Computed values

Within r²SCAN + T-matrix and Boltzmann transport, interstitial Si in alpha-Al2O3 (R-3c) (charge +2, no free-carrier scattering, 1e20 defects/cm³, 300 K, relaxation-time approximation) (remark: this method missed its lab check on dopants that give free carriers; the defect's scattering is probably a little low) is found to have a cut-off frequency below which phonon modes account for 50% of the lattice heat conduction of 3.6 THz and a phonon MFP Λ at κ_cum/κL = 50% of 65 nm.

Ga-site Mg (Mg_{Ga}) in corundum-type Ga₂O₃ (charge state +1, free-carrier scattering neglected, defect concentration 1 × 10²⁰ cm⁻³, T = 300 K, RTA) was studied in PBEsol (partly with r²SCAN force constants) + T-matrix and Boltzmann transport (remark: the same calculation in r2SCAN missed its lab check on dopants that give free carriers; the defect's scattering is probably a little low), where its cut-off frequency below which phonon modes account for 50% of the lattice heat conduction equals 2.4 THz and its phonon MFP Λ at κ_cum/κL = 50% equals 59 nm.

In-site Ru (Ru_{In}) in c-In₂O₃ (In site of S₆ symmetry, q = +2, 3 unpaired e⁻, no free-carrier scattering, nd = 1×10²⁰ cm⁻³, T = 300 K, RTA) was studied in r²SCAN + T-matrix and Boltzmann transport (remark: this method missed its lab check on dopants that give free carriers; the defect's scattering is probably a little low; leaves out scattering by the defect's spin or reorientation; the change in the bonds probably reaches beyond the atoms calculated), where its cut-off frequency below which phonon modes account for 50% of the lattice heat conduction equals 1.5 THz and its phonon MFP Λ at κ_cum/κL = 50% equals 130 nm.

C-site Ga (Ga_{C}) in 4H-SiC (P6₃mc) (4H, h-site C, charge state 0, 1 unpaired electron(s), 1×10²⁰ cm⁻³, 300 K, RTA) was studied in r²SCAN + T-matrix and Boltzmann transport (remark: this method missed its lab check; leaves out scattering by the defect's spin or reorientation; rough, as its electronic state depends on the k-points), where its cut-off frequency below which phonon modes account for 50% of the lattice heat conduction equals 2.4 THz and its phonon MFP Λ at κ_cum/κL = 50% equals 1500 nm.

As-site H (H_{As}) in cubic InAs (F-43m) (1×10²⁰ cm⁻³ neutral defects, hydrogen relaxed off-site into a vacancy–interstitial-like configuration, at 300 K in the relaxation time approximation) was studied in r²SCAN + T-matrix and Boltzmann transport (remark: this method missed its lab check; the host's gap nearly or wholly closes in this functional), where its cut-off frequency below which phonon modes account for 50% of the lattice heat conduction equals 0.74 THz and its phonon MFP Λ at κ_cum/κL = 50% equals 350 nm.

Mg at an interstitial site (Mgᵢ) in rutile SnO₂ (P4₂/mnm) (charge state +2, free-carrier scattering neglected, defect concentration 1 × 10²⁰ cm⁻³, T = 300 K, RTA) was studied in PBEsol (partly with r²SCAN force constants) + T-matrix and Boltzmann transport (remark: the same calculation in r2SCAN missed its lab check on dopants that give free carriers; the defect's scattering is probably a little low), where its cut-off frequency below which phonon modes account for 50% of the lattice heat conduction equals 2.4 THz and its phonon MFP Λ at κ_cum/κL = 50% equals 66 nm.